m-hafnium oxide, Y–Ta complex (Y_Hf–Ta_Hf), charge -1, spin 1/2, about C1 symmetry, nucleus: Hf with 7 O at 2.04 to 2.24 Å, 3.41 Å from the atom with the most spin by DD-PBE0 on HSE06 geometries -> net spin on the atom (in its Voronoi cell) 0.009 electrons
HZO (Pc, #7), Ga–C complex (Ga_Hf–C_O), polar orthorhombic phase, Hf and Zr in alternate (001) planes, charge 0, spin 1/2, on the O site with 2 Hf and 1 Zr at a mean 2.11 Å, about C1 symmetry, nucleus: Hf with 7 O at 2.09 to 2.29 Å, 3.06 Å from the atom with the most spin by PBEsol on HSE06 geometries (remark: this charge is never the stable one) -> net spin on the atom (in its Voronoi cell) 0.010 electrons
zircon (ZrSiO4), P–F complex (P_Si–F_O), charge +1, spin 1/2, about Cs symmetry, nucleus: F with 2 Zr at 2.09 to 2.23 Å and 1 O at 2.40 Å, part of the defect, 2.65 Å from the atom with the most spin by PBEsol on HSE06 geometries (remark: this charge is never the stable one) -> net spin on the atom (in its Voronoi cell) 0.001 electrons
3C-silicon carbide (F-43m, #216), Ni atom occupying a Si lattice site (Ni_Si), 3C polytype, charge +1, spin 1/2, about C3v symmetry, nucleus: Si with 4 C at 1.87 to 1.91 Å, 3.08 Å from the atom with the most spin, mean of 6 alike by r2SCAN on HSE06 geometries -> net spin on the atom (in its Voronoi cell) 0.001 electrons
diamond cubic silicon (Fd-3m, #227), Bi–Au complex (Bi_Si–Au_Si), charge -1, spin 1/2, about C1 symmetry, nucleus: Si with 4 Si at 2.36 to 2.37 Å, 3.81 Å from the atom with the most spin, mean of 2 alike by DD-PBE0 on HSE06 geometries -> net spin on the atom (in its Voronoi cell) 0.031 electrons
hexagonal lanthanum oxide (P-3m1, #164), vacancy–Hf complex (V_La–Hf_La), charge -3, spin 1/2, about C1 symmetry, nucleus: La with 7 O at 2.38 to 2.82 Å, with the most spin by PBEsol on HSE06 geometries (remark: not fully relaxed; probably depends on the cell's size) -> net spin on the atom (in its Voronoi cell) 0.099 electrons
cubic carbon (Fd-3m, #227), Al–Al complex (Al_C–Al_C), charge +1, spin 1/2, about Cs symmetry, nucleus: C with 3 C at 1.50 to 1.51 Å and 1 Al at 1.94 Å, with the most spin by r2SCAN on HSE06 geometries -> net spin on the atom (in its Voronoi cell) 0.285 electrons
zinc blende gallium arsenide (F-43m, #216), Ga–C complex (Ga_As–C_As), charge 0, spin 1/2, about Cs symmetry, nucleus: Ga with 3 Ga at 2.38 to 2.52 Å, part of the defect and with the most spin by r2SCAN on HSE06 geometries (remark: probably depends on the cell's size) -> net spin on the atom (in its Voronoi cell) 0.220 electrons
HfSiO4 (I41/amd), Si on Hf's site next to Ti on Hf's site, charge +1, spin 1/2, about C1 symmetry, nucleus: O with 1 Si at 1.64 Å and 2 Hf at 2.14 to 2.24 Å, 2.54 Å from the atom with the most spin by r2SCAN on HSE06 geometries -> net spin on the atom (in its Voronoi cell) 0.103 electrons
InGaZnO4 (P2/m), W on Ga's site, Ga and Zn ordered in rows, charge +2, spin 1/2, about Cs symmetry, nucleus: In with 6 O at 2.12 to 2.29 Å, 3.69 Å from the atom with the most spin, mean of 2 alike by r2SCAN on HSE06 geometries (remark: sensitive to the k-mesh) -> net spin on the atom (in its Voronoi cell) 0.003 electrons
diamond-cubic germanium, Si–S complex (Si_Ge–S_Ge), at the measured lattice, charge +1, spin 1/2, about Cs symmetry, nucleus: Ge with 4 Ge at 2.44 to 2.45 Å, 3.92 Å from the atom with the most spin, mean of 2 alike by r2SCAN on HSE06 geometries -> net spin on the atom (in its Voronoi cell) 0.029 electrons
monoclinic ZrO2 (P21/c), C on O's site next to Mg on Zr's site, charge 0, spin 1, on the O site with 3 Zr at a mean 2.09 Å, about C1 symmetry, nucleus: Zr with 6 O at 2.04 to 2.32 Å and 1 C at 2.52 Å, 2.52 Å from the atom with the most spin by PBEsol on HSE06 geometries -> net spin on the atom (in its Voronoi cell) 0.102 electrons
β-silicon nitride, Os atom occupying a Si lattice site (Os_Si), charge -1, spin 1/2, about Cs symmetry, nucleus: Si with 4 N at 1.67 to 1.73 Å, 3.15 Å from the atom with the most spin by PBEsol on HSE06 geometries -> net spin on the atom (in its Voronoi cell) 0.008 electrons
zinc blende gallium phosphide (F-43m, #216), antisite Ga on the P sublattice (Ga_P), charge 0, spin 1, about C3v symmetry, nucleus: P with 4 Ga at 2.36 Å, 7.72 Å from the atom with the most spin, mean of 6 alike by PBEsol on HSE06 geometries (remark: the ground state is unsure) -> net spin on the atom (in its Voronoi cell) 0.021 electrons
zinc blende SiGe (F-43m, #216), interstitial Mn (Mn_i), an ordered alloy, charge +2, spin 5/2, about Td symmetry, nucleus: Si with 4 Ge at 2.40 Å, 4.63 Å from the atom with the most spin, mean of 12 alike by DD-PBE0 on HSE06 geometries -> net spin on the atom (in its Voronoi cell) 0.008 electrons
alpha-alumina, F–Ca complex (F_O–Ca_Al), charge +1, spin 1/2, about C1 symmetry, nucleus: Ca with 5 O at 2.07 to 2.30 Å and 1 F at 2.10 Å, part of the defect, 4.06 Å from the atom with the most spin by PBEsol on HSE06 geometries -> net spin on the atom (in its Voronoi cell) 0.014 electrons